We ran HSE06 on WInAl2 (I4/mmm) and found that its lowest optical phonon frequency at Γ (imaginary shown as negative) is 87.72 cm-1.

When Sn6STe5 (No. 164) ((10-10)-plane biaxial strain: -1.5%) is calculated with PET-OMat-S (machine-learned potential), the lowest optical phonon frequency at Γ (imaginary shown as negative) is -48.36 cm-1.

When NbGa (No. 63) ((010)-plane biaxial strain: -1%) is calculated with SevenNet-0 (machine-learned potential), the lowest optical phonon frequency at Γ (imaginary shown as negative) is 54.88 cm-1.

When MgCd2ZnTe4 (Pmm2) is calculated with r2SCAN, the lowest optical phonon frequency at Γ (imaginary shown as negative) is 36.09 cm-1, the κ_l,avg (300 K) is 5.370 W/(m K) and the average lattice thermal conductivity of the isotopically pure crystal at 300 K is 5.484 W/(m K).

We ran PBEsol on distrontium diphosphate (No. 12) and found that its lowest optical phonon frequency at Γ (imaginary shown as negative) is 56.82 cm-1, its average electronic part of the relative permittivity is 2.727 and its long-wavelength index of refraction (isotropic average) is 1.651.

When LiLaCoAl2 (No. 123) is calculated with PBEsol, the lowest optical phonon frequency at Γ (imaginary shown as negative) is 65.80 cm-1.

When In3GaS3Se3 (No. 146) is calculated with SevenNet-l3i5 (machine-learned potential), the lowest optical phonon frequency at Γ (imaginary shown as negative) is 30.29 cm-1.

When MgGeSb2O8 (No. 12) is calculated with r2SCAN+D3(BJ)-ATM, the lowest optical phonon frequency at Γ (imaginary shown as negative) is 107.0 cm-1, the average electronic part of the relative permittivity is 3.812 and the long-wavelength index of refraction (isotropic average) is 1.952.

We ran r2SCAN on gamma-Ge3N4 (Fd-3m) (+1% uniaxial strain along [001]) and found that its lowest optical phonon frequency at Γ (imaginary shown as negative) is 151.7 cm-1.

When hexagonal-diamond germanium (No. 194) ((11-20)-plane biaxial strain: -1.2%) is calculated with SevenNet-l3i5 (machine-learned potential), the lowest optical phonon frequency at Γ (imaginary shown as negative) is 64.11 cm-1.

We ran PET-MAD-S 1.6 (machine-learned potential) on ordered SnS0.5Se0.5 (No. 141) (constrained to the Pb2SSe lattice) and found that its lowest optical phonon frequency at Γ (imaginary shown as negative) is -129.5 cm-1.

When Nb5Al3 (No. 65) (constrained to the Nb5In3 lattice) is calculated with HSE06, the lowest optical phonon frequency at Γ (imaginary shown as negative) is 112.6 cm-1.

We ran PET-OMat-S (machine-learned potential) on Zr3PtAl3Si2 (No. 189) and found that its lowest optical phonon frequency at Γ (imaginary shown as negative) is 99.19 cm-1.

When ordered GeS0.5Te1.5 (No. 8) ((001)-plane biaxial strain: +1.6%) is calculated with LDA (remark: doubtful: a label or description may not fit the structure that was computed), the lowest optical phonon frequency at Γ (imaginary shown as negative) is 50.09 cm-1.

We ran PET-OMat-S (machine-learned potential) on sodium nickel dioxide (No. 14) (sheared by +1.5% between the [100] and [010] axes) and found that its lowest optical phonon frequency at Γ (imaginary shown as negative) is 138.1 cm-1.

When Zr3PtNi2Zn3 (No. 189) is calculated with PBEsol, the lowest optical phonon frequency at Γ (imaginary shown as negative) is 101.6 cm-1, the ρ_ph(300 K) in the ab plane is 62.94 micro-ohm cm, the phonon-limited resistivity along the c axis at 300 K is 40.01 micro-ohm cm, the λ_e-ph is 0.515 and the electron mean free path (EMFP) at 300 K is 3.056 nm.